Calculated properties

We ran HSE06 (partly with r2SCAN force constants) + T-matrix on Nb on Al's site in α-Al2O3 in R-3c (charge +2) (remark: not checked against measurements; the defect's scattering is probably a little low; a charged defect's resonance can depend on the cell's size) and found that its ν_res, lowest resonant scattering frequency of phonons, sharp or broad, from phase shifts is 4.5 THz.